formula; case; method; remark; result
SiO2(101) (α-cristobalite) with a trimethylsilyl (TMS) coverage of 2.4 nm⁻², bound through O, and an OH coverage of 2.4 nm⁻²; etch step (*O)Si(CH3)3 + HF(g) + H2O(g) → *OH + H2O(g) + SiF(CH3)3(g) (HF breaking the last Si-O back bond, with H2O as the proton's relay), 1.63 nm² cell; transition-state theory on r2SCAN+rVV10; this method missed its lab check on barriers; "log10(k/s⁻¹) from the adsorbed state at 25 °C -16.0; log10(k/s⁻¹) from the adsorbed state at 250 °C -4.1; log10(k/s⁻¹) from the adsorbed state at 600 °C 2.2"
β-Si3N4(0001) with 6.0 NH2 and 6.0 NH per nm²; "reaction N-Zr(NEtMe)3* + NH3 → N-Zr(NH2)(NEtMe)2* + HNEtMe (co-reactant's ligand exchange; following N-H* + Zr(NEtMe)4 → N-Zr(NEtMe)3* + HNEtMe; the grafted Zr is bonded to one NH and one NH2 of the surface), 1.50 nm² cell"; transition-state theory on HSE06-D3(BJ)//r2SCAN+rVV10; r2SCAN+rVV10 missed its lab check on barriers; "log10(k/s⁻¹) from the adsorbed state at 300 °C 5.9; log10(k/s⁻¹) from the adsorbed state at 400 °C 7.0"